Relaxed structures from a DFT study of Cr on Au's site at the 1/2⟨110⟩ 60° dislocation in Au (Fm-3m)

They can include metastable forms and reference structures, such as a clean host or a free molecule. Learned potentials proposed many of the starting structures, and made any amorphous part.

The defect in the dipole's cell (Au629Cr, net moment 4.2 μB), relaxed in PBEsol with the first 423 atoms held:
630
Lattice="43.9403 0 -0.7218 1.2405 28.2963 0.7132 0 0 8.6613" pbc="T T T"
Au 20.598 1.246 -0.286
Au 22.343 3.484 -0.265
Au 42.462 10.467 -0.264
Au 44.093 12.923 -0.321
Au 29.203 5.614 -0.243
Au 34.266 5.583 -0.192
Au 24.117 5.735 -0.234
Au 30.933 7.942 -0.177
Au 25.957 8.037 -0.189
Au 40.888 8.031 -0.162
Au 37.557 10.347 -0.157
Au 39.202 12.779 -0.186
Au 41.219 1.049 -0.068
Au 39.33 5.637 -0.109
Au 35.922 7.942 -0.146
Au 32.637 10.303 -0.128
Au 27.719 10.375 -0.126
Au 42.842 3.41 -0.025
Au 24.541 12.894 -0.036
Au 21.354 15.452 0.074
Au 19.93 20.302 0.224
Au 3.418 10.666 0.269
Au 1.867 8.208 0.388
Au 1.799 15.387 0.369
Au 20.11 27.293 0.397
Au 0.494 5.775 0.713
Au 44.384 24.811 0.692
Au 2.457 1.239 0.805
Au 4.097 3.591 0.917
Au 7.662 1.351 1.085
Au 18.012 1.334 1.193
Au 12.848 1.4 1.218
Au 19.751 3.582 1.217
Au 31.735 5.588 1.218
Au 26.666 5.664 1.198
Au 21.545 5.822 1.233
Au 5.761 5.899 1.224
Au 43.357 8.107 1.224
Au 40.011 10.398 1.245
Au 41.647 12.837 1.196
Au 43.294 15.285 1.17
Au 9.334 3.659 1.262
Au 14.542 3.7 1.284
Au 36.798 5.597 1.295
Au 16.305 5.97 1.303
Au 33.429 7.931 1.283
Au 28.44 7.978 1.257
Au 38.409 7.977 1.301
Au 23.492 8.119 1.263
Au 18.646 8.322 1.307
Au 30.175 10.324 1.317
Au 35.1 10.313 1.308
Au 25.274 10.454 1.323
Au 43.805 1.14 1.448
Au 40.27 3.332 1.357
Au 41.872 5.698 1.374
Au 11.007 5.981 1.366
Au 9.122 8.33 1.445
Au 13.89 8.419 1.369
Au 20.42 10.669 1.357
Au 15.572 10.831 1.417
Au 22.11 13.006 1.426
Au 10.721 10.801 1.496
Au 12.356 13.234 1.533
Au 17.24 13.196 1.471
Au 18.917 15.545 1.533
Au 4.005 22.616 1.545
Au 2.067 27.171 1.468
Au 5.866 10.718 1.619
Au 7.485 13.149 1.627
Au 9.132 15.587 1.625
Au 14.023 15.634 1.564
Au 20.619 17.889 1.6
Au 10.79 18.008 1.618
Au 15.715 18.008 1.606
Au 7.477 20.34 1.625
Au 12.456 20.394 1.639
Au 9.081 22.722 1.625
Au 5.604 24.982 1.56
Au 7.237 27.334 1.633
Au 4.296 8.295 1.67
Au 4.246 15.476 1.737
Au 5.88 17.917 1.686
Au 2.531 20.204 1.712
Au 17.445 20.357 1.665
Au 14.144 22.739 1.703
Au 19.211 22.674 1.725
Au 10.732 25.063 1.705
Au 0.971 10.565 1.813
Au 2.598 13.026 1.765
Au 0.98 17.745 1.847
Au 20.953 24.951 1.775
Au 15.841 25.058 1.786
Au 12.407 27.382 1.825
Au 17.54 27.356 1.858
Au 43.414 27.073 2.108
Au 1.488 3.501 2.22
Au 3.093 5.848 2.314
Au 5.052 1.319 2.366
Au 20.598 1.246 2.601
Au 10.262 1.38 2.627
Au 22.343 3.484 2.622
Au 6.723 3.623 2.591
Au 29.203 5.614 2.644
Au 42.462 10.467 2.623
Au 44.093 12.923 2.566
Au 44.024 20.101 2.555
Au 15.429 1.388 2.66
Au 11.938 3.695 2.737
Au 17.148 3.66 2.698
Au 34.266 5.583 2.695
Au 24.117 5.735 2.653
Au 18.942 5.908 2.709
Au 30.933 7.942 2.711
Au 35.922 7.942 2.741
Au 25.957 8.037 2.698
Au 40.888 8.031 2.725
Au 21.054 8.219 2.725
Au 37.557 10.347 2.73
Au 39.202 12.779 2.701
Au 41.219 1.049 2.819
Au 39.33 5.637 2.779
Au 8.383 5.939 2.796
Au 13.651 5.997 2.784
Au 11.514 8.386 2.846
Au 16.263 8.397 2.781
Au 32.637 10.303 2.759
Au 27.719 10.375 2.761
Au 22.843 10.556 2.78
Au 17.998 10.77 2.828
Au 42.842 3.41 2.863
Au 13.146 10.839 2.897
Au 24.541 12.894 2.851
Au 19.678 13.114 2.891
Au 14.798 13.238 2.943
Au 1.439 22.538 2.922
Au 3.031 24.902 2.941
Au 6.713 8.3 2.967
Au 8.297 10.752 2.992
Au 9.92 13.196 3.019
Au 21.354 15.452 2.961
Au 11.576 15.624 3.033
Au 16.472 15.608 2.99
Au 18.173 17.963 3.049
Au 6.548 22.679 3.028
Au 4.653 27.264 2.984
Au 5.044 13.1 3.134
Au 6.69 15.538 3.118
Au 8.333 17.971 3.086
Au 13.252 18.023 3.052
Au 4.998 20.283 3.091
Au 19.93 20.302 3.111
Au 9.963 20.378 3.069
Au 14.952 20.387 3.098
Au 11.613 22.74 3.112
Au 8.168 25.039 3.072
Au 3.418 10.666 3.156
Au 3.428 17.845 3.199
Au 16.676 22.719 3.165
Au 18.393 25.019 3.232
Au 13.289 25.069 3.204
Au 9.827 27.364 3.191
Au 1.867 8.208 3.275
Au 1.799 15.387 3.256
Au 20.11 27.293 3.284
Au 14.975 27.384 3.3
Au 0.494 5.775 3.6
Au 44.384 24.811 3.579
Au 2.457 1.239 3.692
Au 4.097 3.591 3.804
Au 7.662 1.351 3.972
Au 18.012 1.334 4.08
Au 12.848 1.4 4.105
Au 19.751 3.582 4.104
Au 9.334 3.659 4.149
Au 31.735 5.588 4.105
Au 26.666 5.664 4.085
Au 21.545 5.822 4.12
Au 5.761 5.899 4.111
Au 28.44 7.978 4.144
Au 43.357 8.107 4.111
Au 40.011 10.398 4.132
Au 41.647 12.837 4.083
Au 43.294 15.285 4.057
Au 40.27 3.332 4.244
Au 14.542 3.7 4.171
Au 36.798 5.597 4.182
Au 16.305 5.97 4.191
Au 33.429 7.931 4.17
Au 38.409 7.977 4.188
Au 23.492 8.119 4.15
Au 18.646 8.322 4.194
Au 30.175 10.324 4.204
Au 35.1 10.313 4.195
Au 25.274 10.454 4.21
Au 20.42 10.669 4.245
Au 43.805 1.14 4.335
Au 41.872 5.698 4.261
Au 11.007 5.981 4.253
Au 9.122 8.33 4.332
Au 13.89 8.419 4.257
Au 15.572 10.831 4.304
Au 22.11 13.006 4.313
Au 10.721 10.801 4.383
Au 12.356 13.234 4.42
Au 17.24 13.196 4.358
Au 18.917 15.545 4.42
Au 4.005 22.616 4.433
Au 5.604 24.982 4.447
Au 2.067 27.171 4.355
Au 5.866 10.718 4.506
Au 7.485 13.149 4.514
Au 9.132 15.587 4.512
Au 14.023 15.634 4.451
Au 20.619 17.889 4.487
Au 10.79 18.008 4.505
Au 15.715 18.008 4.493
Au 7.477 20.34 4.512
Au 12.456 20.394 4.526
Au 9.081 22.722 4.512
Au 7.237 27.334 4.52
Au 4.296 8.295 4.557
Au 4.246 15.476 4.624
Au 5.88 17.917 4.573
Au 2.531 20.204 4.599
Au 17.445 20.357 4.552
Au 14.144 22.739 4.59
Au 19.211 22.674 4.612
Au 10.732 25.063 4.592
Au 0.971 10.565 4.7
Au 2.598 13.026 4.652
Au 0.98 17.745 4.734
Au 20.953 24.951 4.662
Au 15.841 25.058 4.673
Au 12.407 27.382 4.712
Au 17.54 27.356 4.746
Au 43.414 27.073 4.996
Au 1.488 3.501 5.107
Au 3.093 5.848 5.201
Au 5.052 1.319 5.253
Au 44.024 20.101 5.442
Au 20.598 1.246 5.488
Au 10.262 1.38 5.514
Au 15.429 1.388 5.547
Au 22.343 3.484 5.51
Au 6.723 3.623 5.478
Au 29.203 5.614 5.531
Au 24.117 5.735 5.54
Au 42.462 10.467 5.51
Au 44.093 12.923 5.453
Au 11.938 3.695 5.624
Au 17.148 3.66 5.586
Au 34.266 5.583 5.582
Au 18.942 5.908 5.596
Au 30.933 7.942 5.598
Au 35.922 7.942 5.628
Au 25.957 8.037 5.586
Au 40.888 8.031 5.612
Au 21.054 8.219 5.612
Au 32.637 10.303 5.647
Au 37.557 10.347 5.617
Au 27.719 10.375 5.648
Au 39.202 12.779 5.588
Au 41.219 1.049 5.706
Au 39.33 5.637 5.666
Au 8.383 5.94 5.683
Au 13.651 5.997 5.671
Au 11.514 8.386 5.733
Au 16.263 8.397 5.668
Au 22.843 10.556 5.667
Au 17.998 10.77 5.715
Au 24.541 12.894 5.738
Au 42.842 3.41 5.75
Au 13.145 10.839 5.784
Au 19.678 13.114 5.778
Au 14.798 13.238 5.83
Au 21.354 15.452 5.848
Au 1.439 22.538 5.809
Au 3.031 24.902 5.828
Au 6.713 8.3 5.855
Au 8.297 10.752 5.879
Au 9.92 13.196 5.906
Au 11.576 15.624 5.92
Au 16.472 15.608 5.877
Au 13.252 18.023 5.939
Au 18.173 17.963 5.936
Au 6.548 22.679 5.916
Au 4.653 27.264 5.871
Au 3.418 10.666 6.043
Au 5.044 13.1 6.021
Au 6.69 15.538 6.005
Au 8.333 17.971 5.973
Au 4.998 20.283 5.978
Au 19.93 20.302 5.998
Au 9.963 20.378 5.956
Au 14.952 20.387 5.985
Au 11.613 22.74 5.999
Au 8.168 25.039 5.959
Au 1.799 15.387 6.143
Au 3.428 17.845 6.086
Au 16.676 22.719 6.052
Au 18.393 25.019 6.119
Au 13.289 25.069 6.091
Au 9.827 27.364 6.078
Au 1.867 8.208 6.162
Au 20.11 27.293 6.171
Au 14.975 27.384 6.187
Au 0.494 5.775 6.487
Au 44.384 24.811 6.466
Au 2.457 1.239 6.579
Au 4.097 3.591 6.692
Au 7.662 1.351 6.859
Au 43.294 15.285 6.944
Au 18.012 1.334 6.968
Au 12.848 1.4 6.992
Au 19.751 3.582 6.991
Au 9.334 3.659 7.037
Au 31.735 5.588 6.992
Au 26.666 5.664 6.973
Au 21.545 5.822 7.007
Au 5.761 5.899 6.998
Au 28.44 7.978 7.031
Au 23.492 8.119 7.038
Au 43.357 8.107 6.999
Au 40.011 10.398 7.019
Au 41.647 12.837 6.971
Au 40.27 3.332 7.131
Au 14.542 3.7 7.058
Au 36.798 5.597 7.069
Au 41.872 5.698 7.149
Au 11.007 5.981 7.14
Au 16.305 5.97 7.078
Au 33.429 7.931 7.057
Au 38.409 7.977 7.075
Au 18.646 8.322 7.081
Au 13.89 8.419 7.144
Au 30.175 10.324 7.091
Au 35.1 10.313 7.083
Au 25.274 10.454 7.098
Au 20.42 10.669 7.131
Au 43.805 1.14 7.223
Au 9.122 8.33 7.219
Au 15.572 10.831 7.191
Au 22.11 13.006 7.2
Au 17.24 13.196 7.245
Au 2.067 27.171 7.242
Au 10.721 10.801 7.27
Au 12.356 13.234 7.307
Au 18.917 15.545 7.307
Au 14.023 15.634 7.338
Au 4.005 22.616 7.32
Au 5.604 24.982 7.334
Au 4.296 8.295 7.444
Au 5.866 10.718 7.393
Au 7.485 13.149 7.402
Au 9.132 15.587 7.399
Au 20.619 17.889 7.374
Au 10.79 18.008 7.392
Au 15.715 18.008 7.38
Au 7.477 20.34 7.399
Au 12.456 20.394 7.413
Au 17.445 20.357 7.439
Au 9.081 22.722 7.399
Au 7.237 27.334 7.407
Au 2.598 13.026 7.539
Au 4.246 15.476 7.511
Au 5.88 17.917 7.461
Au 2.531 20.204 7.486
Au 14.144 22.739 7.477
Au 19.211 22.674 7.499
Au 20.953 24.951 7.549
Au 10.732 25.063 7.479
Au 0.971 10.565 7.586
Au 0.98 17.745 7.621
Au 15.841 25.058 7.56
Au 12.407 27.382 7.599
Au 17.54 27.356 7.633
Au 43.414 27.073 7.883
Au 1.488 3.502 7.994
Au 5.052 1.319 8.14
Au 3.093 5.848 8.088
Au 44.024 20.101 8.33
Au 10.262 1.38 8.401
Au 15.429 1.388 8.434
Au 6.723 3.623 8.365
Au 11.938 3.695 8.511
Au 17.148 3.66 8.472
Au 18.942 5.908 8.483
Au 21.054 8.219 8.499
Au 8.383 5.939 8.569
Au 13.651 5.997 8.558
Au 11.514 8.386 8.62
Au 16.263 8.397 8.555
Au 22.843 10.556 8.554
Au 17.998 10.77 8.602
Au 6.713 8.3 8.741
Au 13.146 10.839 8.671
Au 19.678 13.114 8.665
Au 14.798 13.238 8.717
Au 1.439 22.538 8.695
Au 3.031 24.902 8.715
Au 8.297 10.752 8.766
Au 9.92 13.196 8.793
Au 11.576 15.624 8.807
Au 16.472 15.608 8.764
Au 13.252 18.023 8.826
Au 18.173 17.963 8.823
Au 9.963 20.378 8.843
Au 6.548 22.679 8.802
Au 8.168 25.039 8.846
Au 4.653 27.264 8.757
Au 5.044 13.1 8.908
Au 6.69 15.538 8.892
Au 8.333 17.971 8.86
Au 4.998 20.283 8.865
Au 14.952 20.387 8.872
Au 11.613 22.74 8.886
Au 16.676 22.719 8.939
Au 3.428 17.845 8.973
Au 18.393 25.019 9.006
Au 13.289 25.069 8.977
Au 9.827 27.364 8.965
Au 14.975 27.384 9.074
Au 30.898 0.945 -0.38
Au 25.764 1.045 -0.36
Au 36.047 0.957 -0.279
Au 27.482 3.316 -0.309
Au 32.586 3.256 -0.284
Au 37.708 3.28 -0.156
Au 40.848 15.215 -0.2
Au 42.472 17.647 -0.218
Au 29.422 12.729 -0.066
Au 34.316 12.7 -0.105
Au 35.973 15.124 -0.09
Au 37.595 17.57 -0.061
Au 31.097 15.097 -0.017
Au 26.218 15.232 0.033
Au 32.746 17.5 0.03
Au 39.176 20.026 -0.027
Au 27.901 17.576 0.096
Au 23.052 17.791 0.144
Au 29.638 19.943 0.142
Au 34.368 19.949 0.086
Cr 32.224 22.317 0.145
Au 37.469 22.38 0.121
Au 24.841 20.129 0.199
Au 26.946 22.431 0.215
Au 33.899 24.605 0.185
Au 28.724 24.674 0.224
Au 21.76 22.607 0.272
Au 39.141 24.693 0.315
Au 23.531 24.86 0.302
Au 30.446 26.939 0.26
Au 35.606 26.938 0.287
Au 25.276 27.095 0.323
Au 40.816 26.996 0.542
Au 42.774 22.469 0.582
Au 33.468 0.941 1.091
Au 28.334 0.976 1.064
Au 23.184 1.142 1.117
Au 30.035 3.274 1.135
Au 35.144 3.259 1.212
Au 24.92 3.389 1.15
Au 38.635 0.982 1.279
Au 36.761 12.733 1.304
Au 38.408 15.17 1.304
Au 40.024 17.602 1.316
Au 41.594 20.024 1.275
Au 31.87 12.696 1.361
Au 26.977 12.796 1.392
Au 33.537 15.095 1.393
Au 35.171 17.522 1.431
Au 28.654 15.143 1.453
Au 23.786 15.341 1.498
Au 30.325 17.507 1.51
Au 36.765 19.991 1.486
Au 25.476 17.677 1.566
Au 32.005 19.942 1.554
Au 27.25 20.021 1.617
Au 34.819 22.342 1.56
Au 29.616 22.363 1.607
Au 31.346 24.613 1.618
Au 36.526 24.656 1.649
Au 22.398 20.226 1.66
Au 40.106 22.419 1.678
Au 24.332 22.523 1.692
Au 26.125 24.758 1.707
Au 33.024 26.927 1.701
Au 27.863 27.002 1.73
Au 38.205 26.966 1.824
Au 22.689 27.2 1.807
Au 41.771 24.725 1.986
Au 30.898 0.945 2.506
Au 25.764 1.045 2.527
Au 36.046 0.956 2.608
Au 27.482 3.318 2.576
Au 32.587 3.256 2.603
Au 37.707 3.279 2.731
Au 40.848 15.216 2.687
Au 42.471 17.648 2.669
Au 29.421 12.728 2.821
Au 34.317 12.698 2.78
Au 35.974 15.124 2.797
Au 37.594 17.569 2.826
Au 31.096 15.094 2.87
Au 26.218 15.231 2.92
Au 32.748 17.488 2.918
Au 39.176 20.023 2.859
Au 27.898 17.572 2.983
Au 23.052 17.791 3.03
Au 29.632 19.936 3.032
Au 34.38 19.929 2.975
Au 32.222 22.337 3.002
Au 37.48 22.38 3.007
Au 24.839 20.128 3.086
Au 26.936 22.434 3.1
Au 33.935 24.635 3.078
Au 28.731 24.673 3.107
Au 30.444 26.944 3.148
Au 21.758 22.607 3.158
Au 39.145 24.695 3.202
Au 23.53 24.86 3.189
Au 35.61 26.941 3.174
Au 25.275 27.095 3.21
Au 40.818 26.997 3.43
Au 42.775 22.468 3.469
Au 33.467 0.942 3.978
Au 28.331 0.983 3.95
Au 23.184 1.141 4.004
Au 30.035 3.272 4.023
Au 24.92 3.389 4.037
Au 35.144 3.259 4.098
Au 38.636 0.983 4.166
Au 31.869 12.694 4.248
Au 36.76 12.731 4.191
Au 38.408 15.17 4.191
Au 40.024 17.602 4.204
Au 41.594 20.023 4.162
Au 26.978 12.796 4.279
Au 28.654 15.142 4.34
Au 33.538 15.084 4.281
Au 35.172 17.518 4.321
Au 23.786 15.342 4.386
Au 30.325 17.503 4.396
Au 32.005 19.919 4.446
Au 36.77 19.991 4.376
Au 25.476 17.678 4.453
Au 27.248 20.024 4.504
Au 22.397 20.225 4.547
Au 34.857 22.34 4.451
Au 29.561 22.362 4.504
Au 31.328 24.626 4.523
Au 36.537 24.66 4.539
Au 40.108 22.419 4.565
Au 24.327 22.523 4.579
Au 26.124 24.759 4.595
Au 33.021 26.929 4.589
Au 27.863 27.003 4.617
Au 38.208 26.968 4.711
Au 22.689 27.2 4.694
Au 41.772 24.725 4.874
Au 30.898 0.943 5.394
Au 25.763 1.045 5.415
Au 36.046 0.957 5.495
Au 27.482 3.317 5.466
Au 32.587 3.255 5.49
Au 37.707 3.28 5.618
Au 40.848 15.215 5.574
Au 42.471 17.648 5.556
Au 29.421 12.727 5.709
Au 34.317 12.696 5.67
Au 35.974 15.123 5.684
Au 37.596 17.569 5.714
Au 39.177 20.024 5.747
Au 31.096 15.093 5.758
Au 26.218 15.231 5.808
Au 32.748 17.487 5.802
Au 27.898 17.572 5.87
Au 23.052 17.791 5.918
Au 29.633 19.936 5.916
Au 34.38 19.932 5.857
Au 32.208 22.339 5.945
Au 37.478 22.38 5.899
Au 24.84 20.128 5.973
Au 26.934 22.435 5.991
Au 21.759 22.607 6.046
Au 33.933 24.635 5.952
Au 28.732 24.674 5.999
Au 30.445 26.943 6.034
Au 39.143 24.695 6.089
Au 23.53 24.861 6.077
Au 35.61 26.942 6.063
Au 25.275 27.095 6.098
Au 40.817 26.997 6.317
Au 42.773 22.468 6.356
Au 28.335 0.976 6.837
Au 33.467 0.941 6.866
Au 23.185 1.142 6.891
Au 30.035 3.273 6.909
Au 24.921 3.389 6.924
Au 35.144 3.259 6.986
Au 38.634 0.982 7.053
Au 31.87 12.695 7.136
Au 36.761 12.733 7.078
Au 38.408 15.17 7.078
Au 40.025 17.602 7.091
Au 41.594 20.024 7.05
Au 26.977 12.795 7.166
Au 28.654 15.142 7.228
Au 33.537 15.093 7.168
Au 35.172 17.521 7.209
Au 23.785 15.341 7.273
Au 30.324 17.505 7.282
Au 25.476 17.677 7.341
Au 32.007 19.938 7.338
Au 36.766 19.991 7.265
Au 34.812 22.346 7.342
Au 27.25 20.021 7.391
Au 22.398 20.226 7.434
Au 29.609 22.367 7.397
Au 31.35 24.608 7.431
Au 36.524 24.657 7.428
Au 40.103 22.419 7.452
Au 24.331 22.523 7.466
Au 26.126 24.758 7.481
Au 33.025 26.925 7.478
Au 27.864 27.002 7.503
Au 38.205 26.965 7.598
Au 22.688 27.201 7.581
Au 41.77 24.725 7.761
